Simulation summary

Formula	System	Method	ρ_calc [g/cm^3]	Average nearest-neighbor distance [Å]	min. Nb–1NN distance [Å]	Maximum first-shell bond length around niobium [Å]	Mean lateral strain ε_lat [%]	expt.
A15 Nb₃Pt	uniaxial strain ε = -1% along [110]	GGA-PBEsol	11.71	2.632	2.556	3.155	0.346	unstrained Nb3Pt (Pm-3n): density 11.5 g/cm³